DFT results

At the r²SCAN+rVV10 level, the (100) surface plane of GdCuHg16Be2Se20 [P-4] shows a surface energy of 0.41 J/m2.
According to r2SCAN, the (110) surface plane of HfZrSiN4 [Imma] has a surface energy of 1.34 J/m2.
According to r²SCAN+rVV10, the (001) surface of Ba2HfTe4 [Pbam] has a surface energy of 0.40 J/m2.
According to r2SCAN, the (201) surface plane of Th2Ni2Bi [P4/mbm] (ISPIN = 1) has a surface energy of 1.00 J/m2.
At the r2SCAN level, the (20-21) surface plane of ErIr2Al3 [P6/mmm] shows a surface energy of 1.70 J/m2.
At the r2SCAN level, the (010) surface of Sr3La2Te2O12 [P21/c] shows a surface energy of 1.00 J/m2.
According to r2SCAN, the (001) surface plane of LaAgBi10Ta4O28 [P1] has a surface energy of 0.62 J/m2.
At the r2SCAN level, the (30-1) surface plane of BiSc3S6 [P21/m] shows a surface energy of 0.47 J/m2.
At the r2SCAN level, the (010) surface plane of La2TiVO6 [P21/c] shows a surface energy of 1.32 J/m2.
According to r2SCAN, the (110) surface plane of MgGa2SiP4 [I-4] has a surface energy of 1.02 J/m2.
According to r²SCAN+rVV10, the (100) surface of As2S3 [I213] has a surface energy of 0.29 J/m2.
According to r2SCAN, the (10-12) surface plane of MgPdTeO6 [P321] (remark: may be polar) has a surface energy of 1.29 J/m2.